Simulation summary

formula; system; theory; remark; E(singlet) − E(triplet) [eV]
gaseous Ru(CO)2(tBu-dad); name: dicarbonyl(1,4-di-tert-butyl-1,4-diazabutadiene)ruthenium; ωB97M-V//ωB97X-D3(BJ); "the singlet is spin-contaminated, so the true gap is probably about twice this; a ground state's spin is unsure"; 0.01
gaseous Mo(NCMe)2; name: bis(acetonitrile)molybdenum; r2SCAN-D4//ωB97X-D3(BJ); the singlet is spin-contaminated, so the true gap is probably about twice this; 0.25